First-principles data

Crystal & Functional & Remark & Minimum adatom–Rh distance in the ground-state adsorption geometry [Å] & Adatom height at the lowest-energy site, relative to the outermost atom of the clean surface [Å] & Bader charge at the preferred adsorption site [e] & Absolute Hirshfeld spin moment of the adatom at its most stable site [μB] \\
\hline
a single Sn adatom on Rh(100) & r2SCAN+rVV10 & the program warned about an electronic state & 2.67 & 1.88 & 0.52 & 0.00 \\